Calculated properties

Crystal & Space group & System & Method & Smallest-magnitude principal value of the ¹³C hyperfine tensor [MHz] & Intermediate-magnitude principal value of the ¹³C hyperfine tensor [MHz] & Principal ¹³C hyperfine coupling constant of largest magnitude [MHz] & Core spin-polarisation contribution to the ¹³C Fermi contact term [MHz] \\
\hline
4H-silicon carbide & P6₃mc, #186 & complex formed by a Si vacancy defect and substitutional Cl on the C site (Vac_Si–Cl_C), 4H polytype, charge 0, spin 1/2, on the hexagonal site of C and the quasi-cubic site of Si, about C1 symmetry, nucleus: C with 3 Si at 1.83 to 1.84 Å, with the most spin & HSE06 & 43.1 & 43.4 & 211 & -64.2 \\
carbon (C) & Fd3̄m, #227 & complex formed by a H interstitial defect and a lattice vacancy (Hᵢ–Vac_C), charge -2, spin 1/2, about Cs symmetry, nucleus: C with 4 C at 1.48 to 1.55 Å, 1.48 Å from the atom with the most spin, mean of 2 alike, the higher in isotropic coupling's size of 2 such & HSE06 & -13.7 & -15.8 & -16.3 & 1.86 \\